First-principles data

With r²SCAN, we obtain for Al3Mg4 (space group C2/m, monoclinic) a nearest neighbours (Mg–Al) of 2.97 Å and a nearest neighbours (Mg–Mg) of 2.98 Å.

Calculations on Zn3AuCa2Ge4 (space group P-4m2, tetragonal) with r²SCAN yield a nearest neighbours (Zn–Ge) of 2.41 Å, a nearest neighbours (Au–Ge) of 2.60 Å and a nearest neighbours (Ca–Ge) of 3.21 Å.